Computed values

formula, system, functional, remark, smallest-magnitude principal component of A(²⁷Al) [MHz], intermediate-magnitude principal value of the ²⁷Al hyperfine tensor [MHz], ²⁷Al principal hyperfine constant Aii (largest in magnitude) [MHz]
corundum (aluminium oxide), "interstitial copper atom (Cu_i), charge +2, spin 1/2, about Ci symmetry, nucleus: Al with 6 O at 1.81 to 2.07 Å, 2.83 Å from the atom with the most spin, mean of 2 alike", HSE06, the isotropic part lacks core polarization, -0.82, -2.74, -3.05
wurtzite aluminum nitride, "interstitial oxygen atom (O_i), charge -1, spin 1/2, about Cs symmetry, nucleus: Al with 4 N at 1.77 to 1.91 Å, 1.77 Å from the atom with the most spin", HSE06, this charge is never the stable one; the isotropic part lacks core polarization, -24.2, -30.2, -31.0